First-principles data

crystal, space group, method, remark, volume [Å³ per atom]
Ca₂MgRh₂, No. 127, r2SCAN, -, 21.2
ordered Mg₀.₅Zn₁.₅VO₄, No. 166, r2SCAN, -, 10.5
BaS₄Se₂Ta₂, No. 8, PBEsol, -, 27.1
ordered Ba₀.₅Ca₀.₅S, No. 194, r2SCAN, -, 27.5
InSn₅, No. 65, PET-OMat-S (machine-learned potential), doubtful: it relaxed to a cell whose proportions differ from the given one's by over 8%, 27.7
Ag₃Al, No. 187, r2SCAN, -, 16.8
Ba6ScPbO2, Fm-3m, r2SCAN, -, 33.7
N₃Ta₃V, No. 42, PET-OMat-S (machine-learned potential), -, 11.5